## Zr2Ta2WC5 in C2/m, neutral Zr vacancy, 30-atom cell, from the pure elements
rev-vdW-DF2 results
remark: doubtful: it includes the strain energy of another functional's geometry
defect formation energy: 5.71 eV

## CdInPS in R3m
AM05 results
volume: 25.7 Å³ per atom